Computed values

Compound; Symmetry; Method; Result
Sn₃Pd₂Sr₂; No. 12; DFT (r2SCAN); "ε2 at 3 eV excluding the intraband (Drude) term 8.9; ε2 at 5 eV excluding the intraband (Drude) term 6.5"
Ir₂Sr₂Ge₂B; No. 12; DFT (r2SCAN); "ε2 at 3 eV excluding the intraband (Drude) term 10; ε2 at 5 eV excluding the intraband (Drude) term 7.2"
Bi₂Y₆AsTe₃; No. 12; r²SCAN+rVV10; "ε2 at 3 eV excluding the intraband (Drude) term 8.2; ε2 at 5 eV excluding the intraband (Drude) term 10"
ordered NiPdSn₀.₅Si₀.₅; No. 99; DFT (r2SCAN); "ε2 at 3 eV excluding the intraband (Drude) term 14; ε2 at 5 eV excluding the intraband (Drude) term 7.6"
LaYZn2In2; P-3m1; DFT (r2SCAN); "ε2 at 3 eV excluding the intraband (Drude) term 14; ε2 at 5 eV excluding the intraband (Drude) term 9.8"
ZnRu₅Y₂B₂; No. 127; DFT (r2SCAN); "ε2 at 0.5 eV excluding the intraband (Drude) term 78; ε2 at 0.75 eV excluding the intraband (Drude) term 47; ε2 at 1 eV excluding the intraband (Drude) term 49; ε2 at 1.25 eV excluding the intraband (Drude) term 34; ε2 at 1.5 eV excluding the intraband (Drude) term 24; ε2 at 2 eV excluding the intraband (Drude) term 16"
AlCu₄; No. 11; DFT (r2SCAN); "ε2 at 0.5 eV excluding the intraband (Drude) term 58; ε2 at 0.75 eV excluding the intraband (Drude) term 31; ε2 at 1 eV excluding the intraband (Drude) term 23; ε2 at 1.25 eV excluding the intraband (Drude) term 24; ε2 at 1.5 eV excluding the intraband (Drude) term 20; ε2 at 2 eV excluding the intraband (Drude) term 5.8"
Rh₂MgSc₂; No. 71; DFT (r2SCAN); "ε2 at 3 eV excluding the intraband (Drude) term 17; ε2 at 5 eV excluding the intraband (Drude) term 8.8"
WTa₂Si₆; No. 21; DFT (r2SCAN); "ε2 at 0.5 eV excluding the intraband (Drude) term 41; ε2 at 0.75 eV excluding the intraband (Drude) term 28; ε2 at 1 eV excluding the intraband (Drude) term 14; ε2 at 1.25 eV excluding the intraband (Drude) term 9.0; ε2 at 1.5 eV excluding the intraband (Drude) term 12; ε2 at 2 eV excluding the intraband (Drude) term 19"
InZnYCa; No. 216; DFT (r2SCAN); "ε2 at 3 eV excluding the intraband (Drude) term 12; ε2 at 5 eV excluding the intraband (Drude) term 6.5"
GaPt₃; No. 140; DFT (r2SCAN); "ε2 at 0.5 eV excluding the intraband (Drude) term 38; ε2 at 0.75 eV excluding the intraband (Drude) term 77; ε2 at 1 eV excluding the intraband (Drude) term 32; ε2 at 1.25 eV excluding the intraband (Drude) term 23; ε2 at 1.5 eV excluding the intraband (Drude) term 25; ε2 at 2 eV excluding the intraband (Drude) term 36"
Y4Ga5Ge2; P2/m; DFT (r2SCAN); "ε2 at 3 eV excluding the intraband (Drude) term 15; ε2 at 5 eV excluding the intraband (Drude) term 8.7"
ordered Ba₀.₅Sr₀.₅CaIn; No. 164; DFT (r2SCAN); "ε2 at 3 eV excluding the intraband (Drude) term 6.8; ε2 at 5 eV excluding the intraband (Drude) term 4.4"
LaS; No. 194; r²SCAN+rVV10; "ε2 at 0.5 eV excluding the intraband (Drude) term 4.8; ε2 at 0.75 eV excluding the intraband (Drude) term 50; ε2 at 1 eV excluding the intraband (Drude) term 19; ε2 at 1.25 eV excluding the intraband (Drude) term 14; ε2 at 1.5 eV excluding the intraband (Drude) term 13; ε2 at 2 eV excluding the intraband (Drude) term 7.5"
Ga₁₁PdCa; No. 12; DFT (r2SCAN); "ε2 at 0.5 eV excluding the intraband (Drude) term 153; ε2 at 0.75 eV excluding the intraband (Drude) term 112; ε2 at 1 eV excluding the intraband (Drude) term 88; ε2 at 1.25 eV excluding the intraband (Drude) term 71; ε2 at 1.5 eV excluding the intraband (Drude) term 52; ε2 at 2 eV excluding the intraband (Drude) term 32"
AlZn₆Ca₂; No. 164; DFT (r2SCAN); "ε2 at 0.5 eV excluding the intraband (Drude) term 86; ε2 at 0.75 eV excluding the intraband (Drude) term 75; ε2 at 1 eV excluding the intraband (Drude) term 62; ε2 at 1.25 eV excluding the intraband (Drude) term 50; ε2 at 1.5 eV excluding the intraband (Drude) term 29; ε2 at 2 eV excluding the intraband (Drude) term 13"